Computed values

formula	symmetry	theory	calculated largest spacing between adjacent energy levels near the Fermi level [eV]	calculated gap between the highest occupied and lowest unoccupied levels [eV]
Cu<sub>3</sub>VS<sub>3</sub>Te	R3m	DFT-PBEsol	0.769	0.769